Ba3GaO4F [I4/mcm]
functional: r2SCAN
minimum optical phonon frequency ω_min at the Γ point (imaginary modes negative): 37.94 cm⁻¹

stannite-type Cu2HgS4Sn, +2% [110] uniaxial strain
functional: r2SCAN
minimum optical phonon frequency ω_min at the Γ point (imaginary modes negative): 43.21 cm⁻¹

BaZn3 [P4/mmm]
functional: r2SCAN
minimum optical phonon frequency ω_min at the Γ point (imaginary modes negative): 72.20 cm⁻¹

orthorhombic Fe2Mn [Cmcm], +1.2% (100) biaxial strain
functional: PBEsol
minimum optical phonon frequency ω_min at the Γ point (imaginary modes negative): 166.1 cm⁻¹

tetragonal CaCs2F2H2 [I4/mmm], at a pressure of 4 GPa
functional: BEEF-vdW
minimum optical phonon frequency ω_min at the Γ point (imaginary modes negative): 55.86 cm⁻¹

tetragonal GeMn2Pt [P4/mmm], -3.6% axial strain along [100] at fixed cross-section
functional: HSE12
minimum optical phonon frequency ω_min at the Γ point (imaginary modes negative): 98.31 cm⁻¹

tetragonal I4Sc2Se [I4/mmm]
functional: optB88-vdW
minimum optical phonon frequency ω_min at the Γ point (imaginary modes negative): -93.46 cm⁻¹

orthorhombic GeO4PbZn [Pmc21]
functional: r2SCAN
minimum optical phonon frequency ω_min at the Γ point (imaginary modes negative): 52.59 cm⁻¹

TiCo2Si [Fm-3m]
functional: r2SCAN
minimum optical phonon frequency ω_min at the Γ point (imaginary modes negative): 242.0 cm⁻¹

rock-salt PbSe, -3.6% axial strain along [111] at fixed cross-section
functional: r2SCAN
minimum optical phonon frequency ω_min at the Γ point (imaginary modes negative): 45.98 cm⁻¹

L12 Pt3Pb [Pm-3m]
functional: PBEsol
minimum optical phonon frequency ω_min at the Γ point (imaginary modes negative): 84.81 cm⁻¹

orthorhombic As2B3InSb2 [Amm2], -4.5% biaxial (001) strain at constant perpendicular cell length
functional: PBEsol
minimum optical phonon frequency ω_min at the Γ point (imaginary modes negative): 18.38 cm⁻¹

tetragonal GaPt4Si [P4/mmm]
functional: MACE-MPA-0 (machine-learned potential)
minimum optical phonon frequency ω_min at the Γ point (imaginary modes negative): 81.29 cm⁻¹

kotulskite (PdTe) [P63/mmc], +1% biaxial strain in the (0001) plane, other dimensions held
functional: N12
minimum optical phonon frequency ω_min at the Γ point (imaginary modes negative): 70.47 cm⁻¹

RhCo2Sn [P4/mmm]
functional: HSE06
minimum optical phonon frequency ω_min at the Γ point (imaginary modes negative): 127.6 cm⁻¹

tetragonal LiNaRaSe4Sn [I-4], +3.6% [001] uniaxial strain
functional: PBEsol
minimum optical phonon frequency ω_min at the Γ point (imaginary modes negative): 52.79 cm⁻¹
average high-frequency dielectric constant: 5.746
mean long-wavelength refractive index: 2.397
birefringence Δn (ne − no): -0.012

rhombohedral B6InTi2 [R-3m]
functional: HSE06
minimum optical phonon frequency ω_min at the Γ point (imaginary modes negative): 169.3 cm⁻¹

cubic LiNiScSi [F-43m], +2.4% biaxial (001) strain at constant perpendicular cell length
functional: BLYP
remark: doubtful: the differences between the cells may be largely numerical noise or rounding
minimum optical phonon frequency ω_min at the Γ point (imaginary modes negative): 168.8 cm⁻¹

orthorhombic V3W2 [Fmmm], using the Ta2V3 cell parameters
functional: MACE-MPA-0 (machine-learned potential)
minimum optical phonon frequency ω_min at the Γ point (imaginary modes negative): 91.48 cm⁻¹

rhombohedral MoNi3 [R-3m]
functional: HSE06
remark: doubtful: the cell isn't fully relaxed
minimum optical phonon frequency ω_min at the Γ point (imaginary modes negative): -62.73 cm⁻¹

monoclinic Al2As2InSb [Pm], using the GaAl2As2Sb cell parameters
functional: HSE06
minimum optical phonon frequency ω_min at the Γ point (imaginary modes negative): 25.38 cm⁻¹

monoclinic AlInN3Sc [P2/m]
functional: PBEsol
minimum optical phonon frequency ω_min at the Γ point (imaginary modes negative): 120.9 cm⁻¹
average high-frequency dielectric constant: 8.388
mean long-wavelength refractive index: 2.896

trigonal As6Ga5In [P31m], +1.5% [11-20] uniaxial strain
functional: PBEsol
minimum optical phonon frequency ω_min at the Γ point (imaginary modes negative): 50.06 cm⁻¹

SiC [Cmmm], at 9 GPa
functional: r2SCAN+D3(BJ)
minimum optical phonon frequency ω_min at the Γ point (imaginary modes negative): 235.0 cm⁻¹